crystal, case, theory, remark, log10 of the rate constant in s⁻¹ (200 °C), log10 of the rate constant in s⁻¹ (300 °C), log10 of the rate constant in s⁻¹ (400 °C)
outward B diffusion at Ru(10-11), "1.5 B atoms/nm², from its most stable site up to 2.15 Å deep to that on the surface", BEEF-vdW + harmonic transition-state theory on rescaled rev-vdW-DF2 geometries and vibrations, not checked against measurements; a host atom moved far off its site, 7.8, 8.8, 9.4